First-principles data

Mg2Au9 in P-1, no. 2, neutral Va_Mg, 33-site supercell, μ_Mg at the Mg-rich limit | SevenNet-0 (machine-learned potential) | formation enthalpy 1.88 eV
MoNiAu2 in P4mm, no. 99, (110) facet, 5.8 Å thin film | HSE12 (remark: doubtful: it includes the strain energy of another functional's geometry) | surface energy 1.63 J/m²
SrCa3O4 in Pm-3m, Ag substituting for Sr, 1 in 4 | PBEsol+SOC | net μ_spin per cell 0.995 Bohr magnetons | largest single-site spin moment (m_max) 0.325 Bohr magnetons | largest single-atom μ_orb (magnitude) 0.058 Bohr magnetons
ZrPtIn in F-43m, no. 216, neutral Pt_In, 24 atoms/cell | GGA-PBEsol | density of states within about 0.4 eV of the Fermi energy 1.109 states/eV per atom
Cu8Sb in I4/mmm, neutral Cu vacancy (next to 11 Cu and 1 Sb), 27-atom cell, Cu-rich | GGA-PBEsol | formation enthalpy 1.04 eV
Tl3SeF in P21/m, no. 11 | GGA-PBEsol | calculated energy gap 0.00 eV
Ga3AlSe2S2 in Cm, no. 8 | rev-vdW-DF2 | hole conductivity effective mass (directional harmonic mean) 0.366 m₀
CsAgS3 in C2/c, no. 15, (010) facet, 12.9 Å thin film | r2SCAN+D3(BJ) | ionization potential (IP) 4.98 eV